Simulation summary

the gas-phase ligand exchange Ti(N(CH3)2)4 + Al(CH3)2Cl → Ti(N(CH3)2)3Cl + Al(N(CH3)2)(CH3)2 / ωB97X-D3(BJ) / entropy of the singlet transition state relative to the separated reactants at 298 K and 1 bar: -221.4 J/(mol K) / zero-point energy correction to the activation enthalpy from separated reactants (singlet pathway): 10.8 kJ mol⁻¹
gas-phase abstraction Si(CH3)3(N(CH3)2) + O → Si(CH2)(CH3)2(N(CH3)2) + OH / ωB97X-D3(BJ) / Δ‡S at 298 K and 1 bar (triplet path, vs. separated reactants): -120.9 J/(mol K) / zero-point component of ΔH‡ for the S = 1 pathway vs. separated reactants: -15.1 kJ mol⁻¹
the gas-phase ligand exchange MoH2Cp2 + SiCl4 → MoHCp2Cl + SiHCl3 / ωB97X-D3(BJ) / entropy of the singlet transition state relative to the separated reactants at 298 K and 1 bar: -166.5 J/(mol K) / zero-point energy correction to the activation enthalpy from separated reactants (singlet pathway): 3.5 kJ mol⁻¹
the gas-phase ligand exchange HfF4 + SiCl(CH3)3 → HfClF3 + SiF(CH3)3 / ωB97X-D3(BJ) / entropy of the singlet transition state relative to the separated reactants at 298 K and 1 bar: -155.9 J/(mol K) / zero-point energy correction to the activation enthalpy from separated reactants (singlet pathway): 3.2 kJ mol⁻¹
gas-phase ligand exchange Co(acac)2 + Si2H6 → CoH(acac) + CH3C(O)CHC(CH3)OSiH2SiH3, acac: acetylacetonate / ωB97X-D3(BJ) / quartet-path activation entropy (298 K, 1 bar) relative to the isolated reactants: -166.8 J/(mol K) / zero-point term in ΔH‡ for the quartet pathway, referenced to separated reactants: 5.9 kJ mol⁻¹
gas-phase reaction of the precursor Ir(hfac)(CO)$_2$ with the co-reactant SiH$_4$, giving IrH(SiH$_3$)(hfac)(CO)$_2$ by oxidative addition, hfac: hexafluoroacetylacetonate / ωB97X-D3(BJ) / entropy of the singlet transition state relative to the separated reactants at 298 K and 1 bar: -138.5 J/(mol K) / zero-point energy correction to the activation enthalpy from separated reactants (singlet pathway): 3.6 kJ mol⁻¹
protolytic cleavage of a ligand from AlH(CH$_3$)$_2$ by CH$_3$CH(CH$_3$)OH yielding Al(CH$_3$CH(CH$_3$)O)(CH$_3$)$_2$ and H$_2$ in the gas phase / ωB97X-D3(BJ) / entropy of the singlet transition state relative to the separated reactants at 298 K and 1 bar: -182.0 J/(mol K) / zero-point energy correction to the activation enthalpy from separated reactants (singlet pathway): -2.0 kJ mol⁻¹
the gas-phase ligand exchange AlH(CH3)2 + SiH(CH3)3 → AlH2(CH3) + Si(CH3)4 / ωB97X-D3(BJ) / entropy of the singlet transition state relative to the separated reactants at 298 K and 1 bar: -181.4 J/(mol K) / zero-point energy correction to the activation enthalpy from separated reactants (singlet pathway): 10.9 kJ mol⁻¹
gas-phase abstraction Rh(MeCp)(chd) + Cl → Rh(cyclo[C(CH2)CHCHCHCH])(chd) + HCl, chd: 1,3-cyclohexadiene / ωB97X-D3(BJ) / ΔS‡(298 K, 1 bar) relative to separated reactants on the doublet surface: -136.5 J/(mol K) / zero-point energy correction to the activation enthalpy from separated reactants (doublet pathway): -11.8 kJ mol⁻¹
gas-phase ligand exchange W((CH3)3CN)2(N(CH3)2)2 + SiH2Cl2 → W((CH3)3CN)2(N(CH3)2)Cl + SiH2ClN(CH3)2 / ωB97X-D3(BJ) / entropy of the singlet transition state relative to the separated reactants at 298 K and 1 bar: -231.5 J/(mol K) / zero-point energy correction to the activation enthalpy from separated reactants (singlet pathway): 11.4 kJ mol⁻¹
the gas-phase protolysis MoI4 + (CH3)3CNH2 → Mo((CH3)3CNH)I3 + HI / ωB97X-D3(BJ) / Δ‡S at 298 K and 1 bar (triplet path, vs. separated reactants): -167.0 J/(mol K) / zero-point component of ΔH‡ for the S = 1 pathway vs. separated reactants: -12.9 kJ mol⁻¹
gas-phase oxidative addition WCp2 + GeH4 → WH(GeH3)Cp2 / ωB97X-D3(BJ) (remark: spin-contaminated) / entropy of the singlet transition state relative to the separated reactants at 298 K and 1 bar: -126.5 J/(mol K) / zero-point energy correction to the activation enthalpy from separated reactants (singlet pathway): 2.5 kJ mol⁻¹
the gas-phase protolysis Rh(EtCp)(CO)2 + HCl → RhCl(CO)2 + EtCpH, EtCpH: 1-ethylcyclopentadiene / ωB97X-D3(BJ) / entropy of the singlet transition state relative to the separated reactants at 298 K and 1 bar: -146.4 J/(mol K) / zero-point energy correction to the activation enthalpy from separated reactants (singlet pathway): -1.7 kJ mol⁻¹
Al(CH$_3$CH(CH$_3$)O)(CH$_3$)$_2$(g) + CH$_3$SH(g) → Al(CH$_3$S)(CH$_3$)$_2$(g) + CH$_3$CH(CH$_3$)OH(g) / ωB97X-D3(BJ) / entropy of the singlet transition state relative to the separated reactants at 298 K and 1 bar: -187.6 J/(mol K) / zero-point energy correction to the activation enthalpy from separated reactants (singlet pathway): -0.7 kJ mol⁻¹
the gas-phase ligand exchange Co(tmeda)Cl2 + SiH(CH3)3 → CoH(tmeda)Cl + SiCl(CH3)3, tmeda: tetramethylethylenediamine / ωB97X-D3(BJ) / quartet-path activation entropy (298 K, 1 bar) relative to the isolated reactants: -185.8 J/(mol K) / zero-point term in ΔH‡ for the quartet pathway, referenced to separated reactants: 2.9 kJ mol⁻¹
abstraction Al(CH$_3$CH(CH$_3$)O)(CH$_3$)$_2$ + O → Al(CH$_3$CH(CH$_2$)O)(CH$_3$)$_2$ + OH in the gas phase / ωB97X-D3(BJ) / Δ‡S at 298 K and 1 bar (triplet path, vs. separated reactants): -143.7 J/(mol K) / zero-point component of ΔH‡ for the S = 1 pathway vs. separated reactants: -14.1 kJ mol⁻¹
gas-phase protolysis AlH(CH3CH(CH3)O)(CH3) + H2 → AlH2(CH3CH(CH3)O) + CH4 / ωB97X-D3(BJ) / entropy of the singlet transition state relative to the separated reactants at 298 K and 1 bar: -112.8 J/(mol K) / zero-point energy correction to the activation enthalpy from separated reactants (singlet pathway): 12.4 kJ mol⁻¹
bimolecular oxidative-addition reaction between Ru(CH$_2$CHCHCH$_2$)(CO)$_2$(g) and H$_2$O(g) producing RuH(CH$_2$CHCHCH$_2$)(OH)(CO)$_2$(g) / ωB97X-D3(BJ) / entropy of the singlet transition state relative to the separated reactants at 298 K and 1 bar: -152.6 J/(mol K) / zero-point energy correction to the activation enthalpy from separated reactants (singlet pathway): -2.2 kJ mol⁻¹
the gas-phase silylation MoO2(acac)2 + SiHCl3 → MoO2(SiCl3)(acac) + Hacac, Hacac: acetylacetone (enol), acac: acetylacetonate / ωB97X-D3(BJ) / entropy of the singlet transition state relative to the separated reactants at 298 K and 1 bar: -174.7 J/(mol K) / zero-point energy correction to the activation enthalpy from separated reactants (singlet pathway): -5.3 kJ mol⁻¹
reaction of GeH$_4$ with SiHCl$_3$ to form GeH$_3$SiCl$_3$ and H$_2$ in the gas phase / ωB97X-D3(BJ) / entropy of the singlet transition state relative to the separated reactants at 298 K and 1 bar: -139.0 J/(mol K) / zero-point energy correction to the activation enthalpy from separated reactants (singlet pathway): 0.9 kJ mol⁻¹
gas-phase formation of TaH$_3$Cl$_2$ and SiH$_3$Cl from TaH$_2$Cl$_3$ and SiH$_4$ via ligand exchange / ωB97X-D3(BJ) / entropy of the singlet transition state relative to the separated reactants at 298 K and 1 bar: -144.3 J/(mol K) / zero-point energy correction to the activation enthalpy from separated reactants (singlet pathway): 7.8 kJ mol⁻¹
gas-phase abstraction Si(CH3)3(N(CH3)2) + Cl → Si(CH2)(CH3)2(N(CH3)2) + HCl / ωB97X-D3(BJ) / ΔS‡(298 K, 1 bar) relative to separated reactants on the doublet surface: -122.0 J/(mol K) / zero-point energy correction to the activation enthalpy from separated reactants (doublet pathway): -17.5 kJ mol⁻¹
the gas-phase protolysis TaCl5 + HBr → TaBrCl4 + HCl / ωB97X-D3(BJ) / entropy of the singlet transition state relative to the separated reactants at 298 K and 1 bar: -143.2 J/(mol K) / zero-point energy correction to the activation enthalpy from separated reactants (singlet pathway): -2.7 kJ mol⁻¹
gas-phase reaction Al(CH$_3$)(OH)$_2$ + H$_2$O → Al(OH)$_3$ + CH$_4$ / ωB97X-D3(BJ) / entropy of the singlet transition state relative to the separated reactants at 298 K and 1 bar: -150.9 J/(mol K) / zero-point energy correction to the activation enthalpy from separated reactants (singlet pathway): -1.0 kJ mol⁻¹
gas-phase reaction Al(CH$_3$)$_3$ + HBr → Al(CH$_3$)$_2$Br + CH$_4$ / ωB97X-D3(BJ) / entropy of the singlet transition state relative to the separated reactants at 298 K and 1 bar: -141.4 J/(mol K) / zero-point energy correction to the activation enthalpy from separated reactants (singlet pathway): 3.4 kJ mol⁻¹
gas-phase reaction SiHCl$_2$F + HF → SiCl$_2$F$_2$ + H$_2$ / ωB97X-D3(BJ) / entropy of the singlet transition state relative to the separated reactants at 298 K and 1 bar: -145.2 J/(mol K) / zero-point energy correction to the activation enthalpy from separated reactants (singlet pathway): -1.3 kJ mol⁻¹
bimolecular oxidative-addition reaction between CuI(g) and CH$_3$CH$_2$I(g) producing Cu(C$_2$H$_5$)I$_2$(g) / ωB97X-D3(BJ) / Δ‡S at 298 K and 1 bar (triplet path, vs. separated reactants): -126.9 J/(mol K) / zero-point component of ΔH‡ for the S = 1 pathway vs. separated reactants: -3.4 kJ mol⁻¹
the gas-phase protolysis Ga(CH3)2I + HI → Ga(CH3)I2 + CH4 / ωB97X-D3(BJ) / entropy of the singlet transition state relative to the separated reactants at 298 K and 1 bar: -143.5 J/(mol K) / zero-point energy correction to the activation enthalpy from separated reactants (singlet pathway): 0.8 kJ mol⁻¹
the gas-phase protolysis Nb(OH)2F3 + H2O → Nb(OH)3F2 + HF / ωB97X-D3(BJ) / entropy of the singlet transition state relative to the separated reactants at 298 K and 1 bar: -154.3 J/(mol K) / zero-point energy correction to the activation enthalpy from separated reactants (singlet pathway): 4.3 kJ mol⁻¹
gas-phase reaction Sn(N(CH$_3$)$_2$)4 + BH$_3$ → SnH(N(CH$_3$)$_2$)3 + BH$_2$N(CH$_3$)$_2$ / ωB97X-D3(BJ) / entropy of the singlet transition state relative to the separated reactants at 298 K and 1 bar: -154.2 J/(mol K) / zero-point energy correction to the activation enthalpy from separated reactants (singlet pathway): 13.9 kJ mol⁻¹
gas-phase reaction SiCl(OH)$_3$ + H$_2$O → Si(OH)$_4$ + HCl / ωB97X-D3(BJ) / entropy of the singlet transition state relative to the separated reactants at 298 K and 1 bar: -164.9 J/(mol K) / zero-point energy correction to the activation enthalpy from separated reactants (singlet pathway): 14.6 kJ mol⁻¹
protolytic elimination of HI from TiI₄ + CH₃CH₂OH to form Ti(CH₃CH₂O)I₃ in the gas phase / ωB97X-D3(BJ) / entropy of the singlet transition state relative to the separated reactants at 298 K and 1 bar: -155.2 J/(mol K) / zero-point energy correction to the activation enthalpy from separated reactants (singlet pathway): -13.5 kJ mol⁻¹